DFT results

When Ba4Ga2Te2S5 (space group #127) is calculated with r²SCAN+rVV10, the ⟨q_Bader⟩(Ba) is 1.47 e, the ⟨q_Bader⟩(Ga) is 1.02 e, the ⟨q_Bader⟩(Te) is -0.79 e and the ⟨q_Bader⟩(S) is -1.26 e.
We ran r²SCAN+U on Egyptian blue (CaCuSi4O10) and found that its average copper spin moment with its induced spin polarisation included is 1 μB.
When Ta2Nb3Mo (space group #65) is calculated with r2SCAN meta-GGA, the tantalum 5d occupation number per atom is 3.9, the barycentre of the filled part of the Ta 5d band referenced to the Fermi energy is -1.69 eV, the niobium 4d occupation number per atom is 4.3, the barycentre of the filled part of the Nb 4d band referenced to the Fermi energy is -1.82 eV, the molybdenum 4d occupation number per atom is 5.3 and the barycentre of the filled part of the Mo 4d band referenced to the Fermi energy is -1.90 eV.
We ran r²SCAN+rVV10 on Sr3P2 (strontium phosphide) (space group #122) and found that its avg. Bader vol. (Sr) is 21.5 Å^3 and its avg. Bader vol. (P) is 42.8 Å^3.
When YPtP (space group #194) is calculated with r2SCAN meta-GGA, the partial DOS of Y 4d states at E_F per eV and Y atom is 0.77, the partial DOS of Pt 5d states at E_F per eV and Pt atom is 0.14 and the partial DOS of P 3p states at E_F per eV and P atom is 0.13.
We ran r2SCAN meta-GGA on Zr2IrZn16 (space group #160) and found that its avg. Im ε_inter for λ from 800 to 2500 nm is 50.
We ran r2SCAN meta-GGA on V2Ni8Pd (space group #2) and found that its avg. Bader vol. (V) is 9.2 Å^3, its avg. Bader vol. (Ni) is 11.3 Å^3 and its avg. Bader vol. (Pd) is 14.7 Å^3.
We ran r2SCAN meta-GGA on HfPd9Al2 (space group P4/mmm) and found that its enthalpy of formation is -0.71 eV atom⁻¹.
When Ni5RhSe8 (space group #216) is calculated with r2SCAN meta-GGA, the enthalpy of formation is -0.36 eV atom⁻¹.
We ran r2SCAN meta-GGA on RbHPO3F (space group #14) and found that its conduction-band effective mass at 3° from the c axis is 0.52 m0, its conduction-band effective mass 3° off the bc-plane normal is 0.53 m0 and its electron effective mass along b is 0.54 m0.
We ran r2SCAN meta-GGA on Sr3Ir2Sn2 (space group #57) and found that its total DOS at the Fermi energy calculated with SOC is 0.37 per eV per atom.
When Na4Sm3TmS8 (space group #166) is calculated with r2SCAN meta-GGA, the hole effective mass in the ab plane is 1.1 m0 and the effective hole mass along the crystallographic c axis is 1.5 m0.
When K2Bi(IO3)5 (space group Aem2) is calculated with r2SCAN meta-GGA, the theoretical E_g (direct) is 3.47 eV and the theoretical electronic band gap E_g with SOC included is 3.11 eV.
We ran r2SCAN meta-GGA on NbWMo (space group #42) and found that its volume-normalised absorption cross-section of a small spherical particle in water over 400–700 nm is 11 μm²/μm³ and its volume-normalised absorption cross-section of a small spherical particle in water over 700–1350 nm is 3.8 μm²/μm³.
We ran r2SCAN meta-GGA on Ni2S (space group C2/c) and found that its unscreened intraband plasma energy is 3.90 eV, its minimum unscreened plasma energy over polarizations is 3.40 eV, its lowest plasmon energy is 4.53 eV, its width of the transparency window above the plasmon is 0.00 eV, its solar absorptance of an opaque sample is 43 % and its daylight transmittance of a 10 nm film is 25 %.
When Ba5Au2Zn (space group #140) is calculated with r2SCAN meta-GGA, the bulk modulus of elasticity is 19.9 GPa.
We ran r2SCAN meta-GGA on Pt2Cu5Zn (space group #55) and found that its total DOS at the Fermi energy calculated with SOC is 0.21 per eV per atom and its cohesion energy calculated with SO coupling is 4.15 eV atom⁻¹.
We ran r²SCAN+rVV10 on BiSbO3 (space group Pnnm) and found that its DOS effective mass m*_DOS (holes) is 5.6 m0, its effective density of states in the valence band at 300 K is 3.4e+20 cm^-3 and its energy separation between the two highest valence bands is 0.00 eV.
We ran r2SCAN meta-GGA on CuFeAlS4 (space group #91) and found that its nearest-neighbour bond length d(Cu–S) is 2.24 Å, its nearest-neighbour bond length d(Fe–S) is 2.32 Å and its nearest-neighbour bond length d(Al–S) is 2.39 Å.
As measured, NaAlSi2O6 (C2/c) has a shear modulus of 84 GPa (clinopyroxene), a density of 3.3 g/cm³ (jadeite, specific gravity) and a bulk modulus of 142.6 GPa (clinopyroxene, 298 K). We ran r2SCAN meta-GGA on jadeite (NaAlSi2O6) and found that its shear modulus μ is 88.4 GPa, its Young's modulus is 219 GPa, its Poisson ratio (ν) is 0.24, its D_calc is 3.34 g/cm3, its bulk modulus of elasticity is 137 GPa and its Ranganathan–Ostoja-Starzewski anisotropy index is 0.27.
When Tl2Ba4O6(CO3) (space group #8) is calculated with r2SCAN meta-GGA, the mean atomic volume is 17.4 Å³ per atom.
When PdAu3Zn4 (space group Pmma) is calculated with r2SCAN meta-GGA, the total DOS at the Fermi energy calculated with SOC is 0.27 per eV per atom.
When MgTl2Po2 (space group #72) is calculated with r²SCAN+rVV10, the EFG V_zz (Mg) is 0.23 ×10²¹ V/m², the Mg-site field-gradient asymmetry parameter is 0.81, the magnitude of the Mg quadrupole coupling constant is 1.11 MHz, the highest nuclear quadrupole resonance frequency of magnesium is 0.303 MHz, the EFG V_zz (Tl) is 6.88 ×10²¹ V/m² and the Tl-site field-gradient asymmetry parameter is 0.32.
When Sr3CaFe4O12 (space group #38) is calculated with r²SCAN+U, the Drude plasma frequency is 3.18 eV, the rms electron group velocity at E_F is 6.28 ×10⁵ m/s, the λ × ρ_0 is 32.0 ×10⁻¹⁶ Ω m², the minimum plasma frequency is 3.13 eV, the largest principal value of ω_p is 3.28 eV and the figure of merit ρλ along the optimal transport axis is 30.9 ×10⁻¹⁶ Ω m².
When Mg5Ag6 (space group #71) is calculated with r2SCAN meta-GGA, the mean atomic volume is 18.7 Å³ per atom.
When ZrFe5 (space group #191) is calculated with r2SCAN meta-GGA, the mean atomic volume is 13.9 Å³ per atom.
When (C12H10O4N2)Cl2 (space group #5) is calculated with r²SCAN+rVV10 shifted to the HSE06 gap, the real part of the refractive index at 589 nm with the electric field 41° off the a axis is 1.67, the refractive index n_b at 589 nm is 1.81 and the RI at 589 nm (32° from the c axis) is 1.98.
When Ca2Zn6Ga (space group #164) is calculated with r2SCAN meta-GGA, the electronic density of states at the Fermi level N(E_F) is 0.34 per eV per atom.
When Li4La3Ge4 (space group #71) is calculated with r2SCAN meta-GGA, the partial DOS of La 5d states at E_F per eV and La atom is 0.39, the partial DOS of La 4f states at E_F per eV and La atom is 0.063, the partial DOS of Ge 4s states at E_F per eV and Ge atom is 0.008 and the partial DOS of Ge 4p states at E_F per eV and Ge atom is 0.38.
When AgCd2GaTe4 (space group #121) is calculated with r²SCAN+rVV10, the dE_g/dP is 72.3 meV/GPa, the theoretical band-gap deformation potential dE_g/d ln V is -3.29 eV, the theoretical derivative of the smallest direct gap with respect to ln V is -3.29 eV and the bulk modulus of elasticity is 45.5 GPa.
When Hf5Rh6Pd (space group #71) is calculated with r2SCAN meta-GGA, the mean atomic volume is 16.6 Å³ per atom.
When YTi(PO4)2 (space group C2) is calculated with r²SCAN+U, the 46 component of the elastic stiffness tensor in Voigt notation is -10.0 GPa.